DFT results

## La2Si2O7 in non-crystalline form, one Ar atom, most stable site in a single supercell, center 2.51 Å from the nearest unperturbed host atom, shortest guest–host distance d(Ar–O) = 2.65 Å, static
r²SCAN+rVV10 results
remark: a learned potential made the glass
net atomic charge on Ar (Bader): -0.01 e
max. atomic displ. (host atoms): 0.26 Å
glass deformation energy E_def: 0.24 eV

## Sc2O3 in non-crystalline form, one Ar atom, most stable site in a single supercell, center 1.22 Å from the nearest unperturbed host atom, shortest guest–host distance d(Ar–O) = 2.65 Å, static
r²SCAN+rVV10 results
remark: a learned potential made the glass; bonds of the glass change
net atomic charge on Ar (Bader): -0.04 e
max. atomic displ. (host atoms): 1.82 Å
glass deformation energy E_def: 1.41 eV
strain energy not recovered on removing the gas: 1.19 eV